Calculated properties

Mg5ZnO6 (P-6m2), +1% biaxial strain in the (11-20) plane by r2SCAN meta-GGA → strain normal to the (11-20) plane -1.097 %
NaHgPS₄ (I-4, No. 82) by DFT (PBEsol) → mean electron mass 0.43 m_e
HgZn₃Se₂Te₂ (P3m1, No. 156) by r2SCAN meta-GGA → volume 27.2 Å³/atom
Sc₂Cl₂IBr₃ (P1, No. 1) by PET-MAD-S 1.6+D3(BJ) (machine-learned potential) → bulk modulus 13 GPa
CrFe₄Pd (F-43m, No. 216) by mBEEF → density of states within about 0.2 eV of the Fermi level 0.684 states/eV per atom, spin polarisation near the Fermi level -42.93 %, largest spin moment on one atom 3.541 μB
Au₄ZrS₄ (I-42m, No. 121) by SCAN+rVV10 → calculated band gap 0.00 eV
PbZn₄S₄Te (R3m, No. 160) by PET-MAD-S 1.6 (machine-learned potential) → elastic constant C11 85.31 GPa, elastic constant C12 40.34 GPa, elastic constant C13 38.94 GPa, elastic constant C33 97.93 GPa, elastic constant C44 -74.71 GPa
KCsO (P4/nmm, No. 129) by DFT (PBEsol) → calculated band gap 1.41 eV
AgCuAl₂ (R3m, No. 160) by DFT (PBEsol) → resistivity times mean free path, ρλ (in the basal plane) 8.608 10⁻¹⁶ Ω m², resistivity times mean free path, ρλ (along c) 10.89 10⁻¹⁶ Ω m², Poisson's ratio (Hill average) 0.358, longitudinal speed of sound in a polycrystal 5.027 km/s, transverse speed of sound in a polycrystal 2.364 km/s, elastic Debye temperature 322.6 K
scheelite LaNbO₄ by r2SCAN meta-GGA → density 5.782 g/cm³, mean distance to the nearest neighbour 1.974 Å, lattice constant a 5.406 Å, lattice constant c 11.62 Å, mean distance from the Nb site to its 4 nearest neighbours 1.867 Å; vs measured: LaNbO4 (monoclinic, C2/c): density = 5.906 g/cm³ (powder, X-ray density, XRD unit cell)
Ni5PtCo2 (I4/mmm) by PET-OMat-S (machine-learned potential) → transverse speed of sound in a polycrystal 2.985 km/s, elastic Debye temperature 438.4 K
ZrSi2C3 (Imm2) by PET-MAD-S 1.6 (machine-learned potential) (remark: without LO-TO splitting) → top optical phonon 819 cm-1
TiZrGe (I4/mmm, No. 139) by HSE12+SOC → density of states within about 0.2 eV of the Fermi level 0.467 states/eV per atom
Ba₃SrAsBiO (Imm2, No. 44) by HISS → hole mass (harmonic mean over directions) 0.296 m_e, shear modulus (Hill average) 23.34 GPa, Young's modulus (Hill average) 58.29 GPa, highest zone-centre vibration of the computed cell 285.1 cm⁻¹, energy of mixing from Sr4AsBiO and Ba4AsBiO in the I4mm structure -11.87 meV/atom, Poisson's ratio (Hill average) 0.248
RbAg2AuS2 (C2/m), +1.6% biaxial strain in the (010) plane by r2SCAN meta-GGA → volume 29.0 Å³/atom
1T-SiTe₂ by OFR2 (remark: doubtful) → density of states within about 0.4 eV of the Fermi level 0.421 states/eV per atom
MoN2F4 (P-1) by rMS-RPBEl → net moment 0.29 μB/atom
Bi₄P₂S₃ (P-3m1, No. 164), on the lattice of Bi4As2S3 by HSE06+D3 → calculated smallest direct gap 1.242 eV
GaPSe₃Te (P1, No. 1) by HSE06 hybrid DFT → calculated band gap 1.52 eV
CaLa₂SnN (P4/mmm, No. 123) by TM → energy of formation -1.08 eV/atom
HgIn₂PbBr₄ (C2/m, No. 12) by HISS+SOC → calculated smallest direct gap 2.111 eV
V₅Ru (Cmmm, No. 65) by DFT (PBEsol) → lowest optical phonon at the zone centre (negative if imaginary) 214.2 cm⁻¹
InGa₃Al₂N₆ (Cm, No. 8) by HSE06 hybrid DFT → density 5.477 g/cm³, mean distance to the nearest neighbour 1.926 Å, lattice constant a 16.68 Å, lattice constant b 3.202 Å, lattice constant c 5.565 Å, β of the conventional cell 109.5 °
CsRb₄I₂Cl₃ (Immm, No. 71) by r2SCAN meta-GGA → energy of formation -2.05 eV/atom
BaAl₂Sn₂ (I4/mmm, No. 139) by HSE06 hybrid DFT (remark: doubtful: it relaxed to a cell whose proportions differ from the given one's by over 8%) → bulk modulus 38 GPa
BaPbMo₂O₆ (Fm-3m, No. 225) by DFT (PBEsol) → energy of formation -2.06 eV/atom
Ga3Al2Bi3Sb2 (C2) by PET-OMat-S (machine-learned potential) → energy of formation -0.01 eV/atom
MoCuNi₂ (I4/mmm, No. 139) by PET-OMat-S (machine-learned potential) (remark: without LO-TO splitting) → top optical phonon 250 cm-1
Zr2Ge (I4/mcm) by rev-vdW-DF2 (remark: without LO-TO splitting) → top optical phonon 257 cm-1
V₂TiSiC₄ (P3m1, No. 156), +0.75% uniaxial strain along [0001] by MACE-MPA-0 (machine-learned potential) → energy relative to the unstrained cell 0.364 meV/atom, uniaxial stress, positive in tension 1.321 GPa
InAl₂B₂N₅ (Imm2, No. 44), +3% uniaxial strain along [001] by SOGGA11 → volume 9.2 Å³/atom
InAl₄Sb₄As (Cm, No. 8) by r2SCAN meta-GGA → mean electron mass 0.25 m_e